Simulation summary

Calculations on a film of tetragonal Ga$_2$AsP (100) [zincblende (110)] on tetragonal CuInS$_2$ (110) with r2SCAN+rVV10 yield a work of separation of 1.66 J/m², a shortest distance across of 2.24 Å and an interface dipole of -0.05 eV.
Calculations on the tetragonal CuInSe$_2$ (110)/cubic InP (110) interface with hybrid DFT (HSE06) (remark: this method missed its lab check) yield a conduction offset (film less substrate) of -0.39 eV.